{"compound": "structurally rearranged, initially clean (001) face of monoclinic HfO2 with 5.7 oxygen atoms per square nanometer each replaced by 2 Br", "system": "1.05 nm² surface cell", "method": "r2SCAN+rVV10", "remark": "a rebuilt layer, which a real surface needn't reach", "⟨q_Bader⟩, added Br, CN_Hf = 2 [e]": -0.63, "d_Br-Hf (avg.), added Br bound to 2 Hf [Å]": 2.745}